Calculated properties

crystal	system	theory	remark	thermochemical threshold at 0 K [eV]
ion-pair production in the gas phase (e + CuCl(NH<sub>2</sub>) → Cu(NH<sub>2</sub>)⁺ + Cl⁻ + e)	-	CCSD(T)//ωB97X-D3(BJ)	not checked against measurements	7.82
IrCl2 + H⁺ + 2e⁻ channel in the electron ionization of gas-phase IrHCl2	-	B2GP-PLYP-D3(BJ)//ωB97X-D3(BJ)	not checked against measurements	16.26
AsF⁺ formation from gas-phase AsF<sub>2</sub> (e⁻ + AsF<sub>2</sub> → AsF⁺ + F + 2e⁻)	-	B2GP-PLYP-D3(BJ)//ωB97X-D3(BJ)	not checked against measurements	13.82
the gas-phase dissociative ionization e⁻ + SnMeF → SnF + CH3⁺ + 2 e⁻	-	B2GP-PLYP-D3(BJ)//ωB97X-D3(BJ)	not checked against measurements	12.15
gas-phase negative ion formation via e⁻ + C<sub>2</sub>HF → C<sub>2</sub>H⁻ + F	parent molecule: fluoroacetylene	ωB97M-V//ωB97X-D3(BJ)	not checked against measurements	2.60
the gas-phase ion-pair formation e⁻ + Si(CF3)F2 → Si(CF3)F⁺ + F⁻ + e⁻	-	ωB97M-V//ωB97X-D3(BJ)	not checked against measurements	11.19
the gas-phase dissociative ionization e⁻ + F2 → F⁺ + F + 2 e⁻	parent molecule: fluorine	CCSD(T)//ωB97X-D3(BJ)	-	18.85
gas-phase ion-pair formation e⁻ + InMe(SH) → InMe⁺ + SH⁻ + e⁻	-	r2SCAN-D4//ωB97X-D3(BJ)	not checked against measurements	7.04
gas-phase dissociative ionization e⁻ + HfCl3(OiPr) → HfCl3⁺ + OiPr + 2 e⁻	-	PBE0-D3(BJ)//ωB97X-D3(BJ)	not checked against measurements	13.05
dissociative electron capture by gaseous CHF<sub>2</sub>CF<sub>2</sub>CHF<sub>2</sub> to form the CHF<sub>2</sub>CF<sub>2</sub>⁻ anion and neutral CHF<sub>2</sub>	parent molecule: 1,1,2,2,3,3-hexafluoropropane	PBE0-D3(BJ)//ωB97X-D3(BJ)	not checked against measurements	2.34
electron-induced heterolytic dissociation SnCl<sub>2</sub>(OH<sub>2</sub>) → SnCl<sub>2</sub>⁻ + H<sub>2</sub>O⁺ in the gas phase	-	CCSD(T)//ωB97X-D3(BJ)	not checked against measurements	11.58
gas-phase dissociative ionization e⁻ + HfCp(OH)2 → Hf(OH)2 + Cp⁺ + 2 e⁻	-	ωB97M-V//ωB97X-D3(BJ)	not checked against measurements	12.46
gas-phase dissociative ionization e⁻ + MgCl(NHtBu) → Mg(NHtBu)⁺ (rearranged) + Cl + 2 e⁻	-	r2SCAN-D4//ωB97X-D3(BJ)	not checked against measurements	11.47
dissociative electron capture by gaseous Nb(SiH<sub>3</sub>)Cl<sub>4</sub> to form the NbCl<sub>4</sub>⁻ anion and neutral SiH<sub>3</sub>	-	PBE0-D3(BJ)//ωB97X-D3(BJ)	not checked against measurements	-1.16
gas-phase ion-pair formation e⁻ + AlH2(OMe) → AlH(OMe)⁺ + H⁻ + e⁻	-	CCSD(T)//ωB97X-D3(BJ)	not checked against measurements	9.68
gas-phase dissociative ionization e⁻ + IrCp(CO)(PH3) → IrCp(PH3) + CO⁺ + 2 e⁻	-	r2SCAN-D4//ωB97X-D3(BJ)	not checked against measurements	17.08